[LDA on r2SCAN+rVV10 geometries] substrate-free cubic CeO2 film (Fm-3m fluorite phase, (111) orientation, 6 cation layers), 1×2, bare, 1 Zr for Ce per cell (102 Å²), dopants in the topmost cation layer (remark: not checked against measurements): solution energy (taking up monoclinic ZrO2 and giving off fluorite CeO2) = 0.801 eV per Zr, dopant-induced shift in the vacuum-level step ΔE_vac (dopant side minus far side) = 0.02 eV